Calculated properties

## BiAuO2 (P21/m)
HSE06 hybrid DFT results
calculated least direct gap: 2.46 eV
calculated band gap with spin-orbit coupling: 1.59 eV
calculated least direct gap with spin-orbit coupling: 2.22 eV

## Li3Nb7O19 (P63/m)
HSE06 hybrid DFT results
calculated least direct gap: 3.78 eV
calculated band gap with spin-orbit coupling: 3.56 eV